{"compound": "Au3Cu", "system": "(0001)-oriented film, thickness ≈ 12 Å, indexed as {0001} in the underlying hexagonal cell, Zn substituted for the outermost Au", "method": "vdW-DF3-opt2", "work function φ [eV]": 4.8}
{"compound": "Y2Sb", "system": "(001)-oriented film, thickness ≈ 8 Å", "method": "PBEsol+SOC", "work function φ [eV]": 2.6}
{"compound": "TiVO4", "space_group": "Pmma", "system": "(100) surface, 7.6 Å film", "method": "HSE06 hybrid DFT", "work function φ [eV]": 5.5}
{"compound": "Rh3Ga2Al2", "space_group": "R-3m", "system": "(0001) surface, 20.2 Å film", "method": "r2SCAN+SOC", "work function φ [eV]": 4.8}
{"compound": "TaSi2C3", "space_group": "#156", "system": "(11-20) surface, 4.2 Å thick", "method": "DFT (PBEsol)", "work function φ [eV]": 4.6}
{"compound": "Au2Cu", "space_group": "#62", "system": "(010) surface, 8.0 Å thick", "method": "r2SCAN meta-GGA", "remark": "doubtful", "work function φ [eV]": 4.8}
{"compound": "CrIr2Rh", "space_group": "#119", "system": "(100) surface, 5.6 Å thick", "method": "r2SCAN meta-GGA", "work function φ [eV]": 4.9}
{"compound": "ScCoC2", "system": "(100)-oriented film, around 12 angstroms thick, outermost cobalt swapped out for nickel", "method": "HSE06 hybrid DFT", "work function φ [eV]": 3.5}